With DFT-PBEsol, we obtain for SrAuIn [Pnma, #62] a net spin moment of 0.0 μB per atom.